RPBE//rev-vdW-DF2 predicts that 1,3-cyclohexadiene adsorbed on Ru(0001) (1.59 nm² cell, chd: 1,3-cyclohexadiene) (remark: not checked against measurements; at best metastable in rev-vdW-DF2; a forced packing, past saturation) has an average chemisorption or physisorption energy per adsorbate at 5.0 per nm², negative if bound of 1.45 eV.